DFT results

When Mn$_{13}$Fe$_{3}$ intermetallic [Amm2] is calculated with DFT (r2SCAN), the D$_{calc}$ is 6.79 g/cm³, the energy relative to competing phases is 45 meV per atom, the cohesive energy (E$_{coh}$) is 3.45 eV/atom and the D(E$_{F}$) is 0.65 per eV per atom.
We ran r²SCAN+U on Bi2FeO6 [P321] and found that its D$_{calc}$ is 8.14 g/cm³, its energy relative to competing phases is 42 meV per atom and its D(E$_{F}$) is 0.19 per eV per atom.
When stibioclaudetite (AsO$_{3}$Sb) [P2$_{1}$/c] is calculated with r²SCAN+rVV10, the bulk modulus is 24 GPa.
When barium indium carbide (BaIn$_{2}$C$_{2}$) [P-3m1] is calculated with DFT (r2SCAN), the computed E$_{gap}$ is 0.34 eV.
We ran DFT (r2SCAN) on LiPrS2 [R-3m] and found that its D$_{calc}$ is 3.89 g/cm³ and its energy relative to competing phases is 35 meV per atom.
When PrNi [Cmcm] is calculated with DFT (r2SCAN), the D$_{calc}$ is 7.48 g/cm³, the energy relative to competing phases is -13 meV per atom and the D(E$_{F}$) is 0.77 per eV per atom.
When titanium tin nitride (Ti$_{3}$SnN) [Pm-3m] is calculated with DFT (r2SCAN), the magnetic moment per atom is 0.58 Bohr magnetons per atom.
We ran DFT (r2SCAN) on MgHfO$_{3}$ (magnesium hafnate) [R3c] and found that its D$_{calc}$ is 7.33 g/cm³, its energy relative to competing phases is 32 meV per atom and its cohesive energy (E$_{coh}$) is 6.76 eV/atom.